| formula | space group | functional | result | lab value |
|---|---|---|---|---|
| ZnYPO | R-3m | r2SCAN meta-GGA | density 5.09 g/cm³; energy above competing phases -39 meV/atom; cohesive energy 5.04 eV/atom | - |
| InGe6Te8 | R-3 | optB88-vdW | density 5.65 g/cm³; energy above competing phases 95 meV/atom; states at Fermi level 0.43 per eV per atom | - |
| scheelite-type WBaO4 | I4_1/a | r2SCAN meta-GGA | density 6.33 g/cm³; energy above competing phases -88 meV/atom; cohesive energy 6.42 eV/atom | density = 6.4 g/cm³ (tetragonal) |
| AgCu2SbTe4 | I-42m | r2SCAN+rVV10 | density 6.20 g/cm³; energy above competing phases 43 meV/atom; cohesive energy 3.08 eV/atom; states at Fermi level 0.12 per eV per atom | - |
| melilite-type ZnBa2Ge2OS6 | - | r2SCAN+rVV10 | density 3.89 g/cm³; energy above competing phases -9 meV/atom; cohesive energy 4.44 eV/atom | density = 3.85 g/cm³ (tetragonal, calculated from X-ray cell) |
| Ba24Pt3Ti20SiO72 | P3m1 | r2SCAN meta-GGA | density 6.29 g/cm³; energy above competing phases 13 meV/atom; cohesive energy 6.26 eV/atom | - |
| CaMgAu5 | I-4m2 | r2SCAN meta-GGA | density 12.83 g/cm³; energy above competing phases -10 meV/atom; cohesive energy 3.56 eV/atom; states at Fermi level 0.32 per eV per atom | - |
| HgCu2GeTe2Se2 | C2 | r2SCAN+rVV10 | density 6.64 g/cm³; energy above competing phases 20 meV/atom; cohesive energy 3.13 eV/atom | - |
| Y2W3Si4 | Pnma | r2SCAN meta-GGA | density 9.30 g/cm³; energy above competing phases -37 meV/atom; cohesive energy 6.19 eV/atom; states at Fermi level 0.31 per eV per atom | - |
| Cu5As2 | Ibam | r2SCAN meta-GGA | density 8.26 g/cm³; energy above competing phases 52 meV/atom; cohesive energy 3.55 eV/atom; states at Fermi level 0.30 per eV per atom | Cu5As2 (koutekite): density = 8.48 g/cm³ |
| TiScO | P4/nmm | r2SCAN meta-GGA | density 4.51 g/cm³; energy above competing phases 29 meV/atom; cohesive energy 5.97 eV/atom; states at Fermi level 0.61 per eV per atom | - |
| Al6Cr | Cmcm | r2SCAN meta-GGA | density 3.23 g/cm³; energy above competing phases 80 meV/atom; cohesive energy 3.61 eV/atom; states at Fermi level 0.40 per eV per atom | - |